Calculated properties

| compound | case | method | remark | result |
|---|---|---|---|---|
| decomposition of surface-bound CH₃C(O)CHCHCHCH to surface-bound CH₃C(O)CHCHCHC and hydrogen adatom on Ru(0001) | - | harmonic transition-state theory on rev-vdW-DF2 | this method missed its lab check on barriers | decadic logarithm of the forward rate coefficient in s⁻¹ at 200 °C 11.2; decadic logarithm of the forward rate coefficient in s⁻¹ at 300 °C 11.5; decadic logarithm of the forward rate coefficient in s⁻¹ at 400 °C 11.7; log₁₀(k_−1/s⁻¹), reverse step, per site with θ = 1 for each reacting adsorbate, T = 300 °C 8.3 |
| ALD surface step MoO₂Cl₂* + Si* → MoO₂Cl* + SiCl* on Mo(110) with 16.9 nm⁻² of preadsorbed Si | 1.12 nm² cell | harmonic transition-state theory on rev-vdW-DF2 | this method missed its lab check on clean surfaces' barriers; the surface itself rearranges; the layer rearranges into a higher form than its reference, and a lower one may exist; a ligand has nearly left the adsorbed molecule | 200 °C forward rate constant per site at unit coverages, log10(k/s⁻¹) 5.2; 300 °C forward rate constant per site at unit coverages, log10(k/s⁻¹) 6.4; 400 °C forward rate constant per site at unit coverages, log10(k/s⁻¹) 7.3 |
| Rh(211): cyclo[C(CH₂)CHCHCHCH]* → cyclo[C(CH)CHCHCHCH]* + H* | - | harmonic transition-state theory on optB88-vdW//rev-vdW-DF2 | the same calculation in rev-vdW-DF2 missed its lab check on barriers | decadic logarithm of the forward rate coefficient in s⁻¹ at 200 °C 4.8; decadic logarithm of the forward rate coefficient in s⁻¹ at 300 °C 6.2; decadic logarithm of the forward rate coefficient in s⁻¹ at 400 °C 7.1; log₁₀(k_−1/s⁻¹), reverse step, per site with θ = 1 for each reacting adsorbate, T = 300 °C 8.7; log10 of the reactive sticking probability at 300 °C 0.0 |
| SiI₃OC(CH₃)(CHC(CH₃)(O))* → SiI₂OC(CH₃)(CHC(CH₃)(O))* + I* on Co/Si-terminated CoSi(100) | - | harmonic transition-state theory on optB88-vdW//rev-vdW-DF2 | the same calculation in rev-vdW-DF2 missed its lab check on barriers; a lower, chelated state may have been missed | decadic logarithm of the forward rate coefficient in s⁻¹ at 200 °C 10.4; decadic logarithm of the forward rate coefficient in s⁻¹ at 300 °C 10.9; decadic logarithm of the forward rate coefficient in s⁻¹ at 400 °C 11.3 |
| reaction SiCl₃CH₂CHCH₂* → CH₂CHCH₂* + SiCl₃* on Si-terminated PtSi(011) (axes b < a < c) | - | harmonic transition-state theory on rev-vdW-DF2 | this method missed its lab check on barriers; a lower path, on which other bonds change too, may exist | decadic logarithm of the forward rate coefficient in s⁻¹ at 200 °C -2.2; decadic logarithm of the forward rate coefficient in s⁻¹ at 300 °C 0.5; decadic logarithm of the forward rate coefficient in s⁻¹ at 400 °C 2.5; log₁₀(k_−1/s⁻¹), reverse step, per site with θ = 1 for each reacting adsorbate, T = 300 °C -3.8; log10 of the reactive sticking probability at 300 °C -3.7 |
| *MoF₄ → *MoF₃ + *F on Mo₃Si(110) (Si-terminated) | - | harmonic transition-state theory on RPBE//rev-vdW-DF2 | a bond is so stretched that an adsorbate may be little more than its pieces | decadic logarithm of the forward rate coefficient in s⁻¹ at 200 °C 10.8; decadic logarithm of the forward rate coefficient in s⁻¹ at 300 °C 11.1; decadic logarithm of the forward rate coefficient in s⁻¹ at 400 °C 11.3 |
| CH₂CH(CH)O + O → CHCH(CH)O + OH reaction with all species adsorbed on Ir(211) | - | harmonic transition-state theory on optB88-vdW//rev-vdW-DF2 | the same calculation in rev-vdW-DF2 missed its lab check on barriers | 200 °C forward rate constant per site at unit coverages, log10(k/s⁻¹) -3.1; 300 °C forward rate constant per site at unit coverages, log10(k/s⁻¹) -0.3; 400 °C forward rate constant per site at unit coverages, log10(k/s⁻¹) 1.7; log₁₀(k_−1/s⁻¹), reverse step, per site with θ = 1 for each reacting adsorbate, T = 300 °C -1.3 |
| the reaction Al(CH3)ClI* → AlClI* + CH3* on Al-terminated θ-CuAl2(001) | - | harmonic transition-state theory on RPBE//rev-vdW-DF2 | - | decadic logarithm of the forward rate coefficient in s⁻¹ at 200 °C 2.7; decadic logarithm of the forward rate coefficient in s⁻¹ at 300 °C 4.3; decadic logarithm of the forward rate coefficient in s⁻¹ at 400 °C 5.5; log₁₀(k_−1/s⁻¹), reverse step, per site with θ = 1 for each reacting adsorbate, T = 300 °C 5.1; log10 of the reactive sticking probability at 300 °C -4.6 |